Computed values

At the HSE06 on r2SCAN+rVV10 geometries level, Zn-Zr co-doped h-BN-like AlN (8.33% Zn, 8.33% Zr of cation sites), constrained to be planar (-1% biaxial strain relative to the wurtzite phase's (0001) plane, one Al40Zn4Zr4N48 SQS cell) (remark: not checked against measurements) shows a valence band maximum relative to that of the wurtzite film, aligned at the anions of 1.04 eV and an E_CBM − E_CBM(wurtzite film), aligned at the anions of 0.42 eV.
According to HSE06 on r2SCAN+rVV10 geometries, In-substituted GaN in the layered hexagonal phase, kept flat, with In at 8.33% cation-site occupancy (0% biaxial strain relative to the wurtzite phase's (0001) plane, one Ga44In4N48 SQS cell) (remark: not checked against measurements) has a valence band maximum relative to that of the wurtzite film, aligned at the anions of 0.07 eV and an E_CBM − E_CBM(wurtzite film), aligned at the anions of 0.21 eV.
At the HSE06 on r2SCAN+rVV10 geometries level, layered hexagonal (held flat) AlN with Ca on 8.33% of the cation sites and Ti on 8.33% of the cation sites (clamped to the wurtzite phase's (0001) plane at +1% biaxial strain, one quasi-random Al40Ca4Ti4N48 cell) (remark: not checked against measurements) shows a valence band maximum relative to that of the wurtzite film, aligned at the anions of 0.84 eV and an E_CBM − E_CBM(wurtzite film), aligned at the anions of 0.03 eV.